{"compound": "PtBaP", "space_group": "P2₁3", "system": "+3% strain along [111], no Poisson relaxation", "method": "DFT (PBEsol)", "mean nearest-neighbour (NN) spacing [Å]": 2.625, "shortest P nearest-neighbour distance [Å]": 2.366, "maximum distance from P to its first-shell neighbors [Å]": 2.386}
{"compound": "Fe4CoPt2Ni", "space_group": "Cm", "system": "-2.25% biaxial strain in the (001) plane, other dimensions held", "method": "DFT (PBEsol)", "mean nearest-neighbour (NN) spacing [Å]": 2.460, "shortest Co nearest-neighbour distance [Å]": 2.406, "maximum distance from Co to its first-shell neighbors [Å]": 2.587}
{"compound": "AlGaO₃", "space_group": "Cm", "system": "[001], [010] shear strain component = +3.6%", "method": "DFT (PBE)", "mean nearest-neighbour (NN) spacing [Å]": 1.841, "shortest Al nearest-neighbour distance [Å]": 1.790, "maximum distance from Al to its first-shell neighbors [Å]": 2.128}
{"compound": "CoFe3B4", "space_group": "Pm", "system": "-3.6% biaxial strain in the (010) plane, other dimensions held", "method": "DFT (PBE)", "mean nearest-neighbour (NN) spacing [Å]": 1.919, "shortest B nearest-neighbour distance [Å]": 1.789, "maximum distance from B to its first-shell neighbors [Å]": 1.795}
{"compound": "TiIr2PdSi4", "space_group": "Pm", "system": "on the lattice of TiIr2NiSi4", "method": "DFT (PBEsol)", "mean nearest-neighbour (NN) spacing [Å]": 2.421, "mean distance d_avg of the 6 nearest atoms from the Pd site [Å]": 2.519}
{"compound": "Ni₂Co₂RuFe", "space_group": "Pm", "system": "+2% strain along [010], no Poisson relaxation", "method": "DFT (PBE)", "mean nearest-neighbour (NN) spacing [Å]": 2.511, "shortest Fe nearest-neighbour distance [Å]": 2.546, "maximum distance from Fe to its first-shell neighbors [Å]": 2.589}
{"compound": "NbFe3", "space_group": "Fm-3m", "system": "on the lattice of NbW3", "method": "DFT (PBEsol)", "mean nearest-neighbour (NN) spacing [Å]": 2.752, "mean distance d_avg of the 8 nearest atoms from the Fe site [Å]": 2.752}
{"compound": "PdNd₂O₄", "space_group": "I4/mmm", "system": "at the lattice parameters of Nd₂CuO₄", "method": "DFT (PBEsol)", "mean nearest-neighbour (NN) spacing [Å]": 2.141, "mean distance d_avg of the 4 nearest atoms from the Pd site [Å]": 1.947}
{"compound": "InScO₃", "space_group": "C2/m", "system": "at the lattice parameters of GaInO₃", "method": "DFT (PBEsol)", "mean nearest-neighbour (NN) spacing [Å]": 1.999, "mean distance d_avg of the 6 nearest atoms from the Sc site [Å]": 2.089}
{"compound": "GeSiO₄", "space_group": "Cmmm", "system": "[001], [100] shear strain component = +3.38%", "method": "DFT (PBEsol)", "mean nearest-neighbour (NN) spacing [Å]": 1.804, "shortest O nearest-neighbour distance [Å]": 1.798, "maximum distance from O to its first-shell neighbors [Å]": 1.926}
{"compound": "Fe2PCl", "system": "sheet, +1% uniaxial strain along a shortest lattice vector, other dimensions held", "method": "DFT (PBEsol)", "remark": "doubtful", "mean nearest-neighbour (NN) spacing [Å]": 2.292, "shortest Fe nearest-neighbour distance [Å]": 2.261}
{"compound": "Nb₅N₆", "space_group": "P6₃/mcm", "system": "-1.5% (101̄0) biaxial strain, out-of-plane dimension fixed", "method": "DFT (PBE)", "mean nearest-neighbour (NN) spacing [Å]": 2.130, "shortest N nearest-neighbour distance [Å]": 2.117, "maximum distance from N to its first-shell neighbors [Å]": 2.192}
{"compound": "Ga3AlAs3Sb", "space_group": "Cm", "system": "+1.6% uniaxial strain along [001], other dimensions held", "method": "DFT (r2SCAN)", "mean nearest-neighbour (NN) spacing [Å]": 2.486, "shortest As nearest-neighbour distance [Å]": 2.456, "maximum distance from As to its first-shell neighbors [Å]": 2.525}
{"compound": "TaHf₃S₃Se₅", "system": "two-dimensional structure, ε_biax = +2% in plane", "method": "DFT (LDA)", "mean nearest-neighbour (NN) spacing [Å]": 2.539, "distance between the outermost atomic planes [Å]": 3.208, "shortest Se nearest-neighbour distance [Å]": 2.584, "maximum distance from Se to its first-shell neighbors [Å]": 2.664}
{"compound": "AlGaN₂", "space_group": "P3m1", "system": "+2% strain along [0001], no Poisson relaxation", "method": "DFT (PBEsol)", "mean nearest-neighbour (NN) spacing [Å]": 1.926, "shortest Al nearest-neighbour distance [Å]": 1.915, "maximum distance from Al to its first-shell neighbors [Å]": 1.921}
{"compound": "YNa₂S₂F", "space_group": "Cmmm", "system": "at the lattice parameters of Na₂YSe₂F", "method": "DFT (PBEsol)", "mean nearest-neighbour (NN) spacing [Å]": 2.553, "mean distance d_avg of the 6 nearest atoms from the S site [Å]": 2.908}
{"compound": "Mo₂HfCN₂", "space_group": "P3̄m1", "system": "at the lattice parameters of HfNb₂CN₂", "method": "DFT (PBEsol)", "mean nearest-neighbour (NN) spacing [Å]": 2.215, "mean distance d_avg of the 6 nearest atoms from the Mo site [Å]": 2.225}
{"compound": "SnTiS₄", "system": "two-dimensional structure, ε_biax = +3% in plane", "method": "DFT (PBE)", "mean nearest-neighbour (NN) spacing [Å]": 2.508, "distance between the outermost atomic planes [Å]": 2.808, "shortest S nearest-neighbour distance [Å]": 2.473, "maximum distance from S to its first-shell neighbors [Å]": 2.660}
{"compound": "Fe3Al", "space_group": "Fm-3m", "system": "on the lattice of Fe3Ga", "method": "DFT (PBE)", "mean nearest-neighbour (NN) spacing [Å]": 2.493, "mean distance d_avg of the 8 nearest atoms from the Al site [Å]": 2.493}
{"compound": "LaMn2Si2", "space_group": "I4/mmm", "system": "+3% biaxial strain in the (001) plane, other dimensions held", "method": "DFT (PBEsol)", "mean nearest-neighbour (NN) spacing [Å]": 2.555, "shortest La nearest-neighbour distance [Å]": 3.201, "maximum distance from La to its first-shell neighbors [Å]": 3.327}
{"compound": "MoAl", "space_group": "Cmmm", "system": "+4.5% uniaxial strain along [100], other dimensions held", "method": "DFT (r2SCAN)", "mean nearest-neighbour (NN) spacing [Å]": 2.732, "shortest Al nearest-neighbour distance [Å]": 2.732, "maximum distance from Al to its first-shell neighbors [Å]": 3.427}
{"compound": "Ge₄S₄Te₃Se", "system": "two-dimensional structure", "method": "DFT (LDA)", "mean nearest-neighbour (NN) spacing [Å]": 2.505, "distance between the outermost atomic planes [Å]": 3.228, "lattice parameter a [Å]": 7.006, "mean distance d_avg of the 6 nearest atoms from the Ge site [Å]": 2.568}
{"compound": "RbAlO2", "space_group": "Fd-3m", "system": "on the lattice of KAlO2", "method": "DFT (PBEsol)", "mean nearest-neighbour (NN) spacing [Å]": 2.131, "mean distance d_avg of the 20 nearest atoms from the Rb site [Å]": 3.380}
{"compound": "MoWTe₄", "system": "two-dimensional structure, ε_biax = +1% in plane", "method": "DFT (PBEsol)", "mean nearest-neighbour (NN) spacing [Å]": 2.714, "distance between the outermost atomic planes [Å]": 3.590, "shortest Te nearest-neighbour distance [Å]": 2.713, "maximum distance from Te to its first-shell neighbors [Å]": 2.718}
{"compound": "Cu2InGaO4", "space_group": "P-3m1", "system": "on the lattice of Cu2InAlO4", "method": "DFT (PBEsol)", "mean nearest-neighbour (NN) spacing [Å]": 1.879, "mean distance d_avg of the 6 nearest atoms from the Ga site [Å]": 2.013}
{"compound": "Sc2MnS4Cl2", "space_group": "I4/mmm", "system": "+1.5% shear strain between [110] and [001]", "method": "DFT (PBE)", "remark": "doubtful", "mean nearest-neighbour (NN) spacing [Å]": 2.392, "maximum distance from S to its first-shell neighbors [Å]": 2.532}
{"compound": "Sb2TiAlO6", "space_group": "Pmm2", "system": "on the lattice of Sb2TiFeO6", "method": "DFT (PBEsol)", "mean nearest-neighbour (NN) spacing [Å]": 1.926, "mean distance d_avg of the 5 nearest atoms from the Al site [Å]": 1.900}
{"compound": "B2 ruthenium monoaluminide", "space_group": "Pm3̄m", "system": "+2.4% (001) biaxial strain, out-of-plane dimension fixed", "method": "DFT (PBEsol)", "mean nearest-neighbour (NN) spacing [Å]": 2.619, "shortest Al nearest-neighbour distance [Å]": 2.619, "maximum distance from Al to its first-shell neighbors [Å]": 2.619}
{"compound": "WTa", "space_group": "Cmmm", "system": "-2.25% strain along [001], no Poisson relaxation", "method": "DFT (PBE)", "mean nearest-neighbour (NN) spacing [Å]": 2.753, "shortest Ta nearest-neighbour distance [Å]": 2.753, "maximum distance from Ta to its first-shell neighbors [Å]": 2.819}
{"compound": "Pt₂CoFe", "space_group": "Cmmm", "system": "[001], [010] shear strain component = +1.5%", "method": "DFT (r2SCAN)", "mean nearest-neighbour (NN) spacing [Å]": 2.648, "shortest Fe nearest-neighbour distance [Å]": 2.653, "maximum distance from Fe to its first-shell neighbors [Å]": 2.710}
{"compound": "ScGaBN₃", "space_group": "P3m1", "system": "at the lattice parameters of GaAlBN₃", "method": "DFT (r2SCAN)", "mean nearest-neighbour (NN) spacing [Å]": 1.714, "mean distance d_avg of the 4 nearest atoms from the Sc site [Å]": 1.938}
{"compound": "BiSbGa₂Te₆", "system": "two-dimensional structure, ε_biax = +3% in plane", "method": "DFT (PBE)", "mean nearest-neighbour (NN) spacing [Å]": 2.732, "distance between the outermost atomic planes [Å]": 8.576, "shortest Bi nearest-neighbour distance [Å]": 3.001, "maximum distance from Bi to its first-shell neighbors [Å]": 3.390}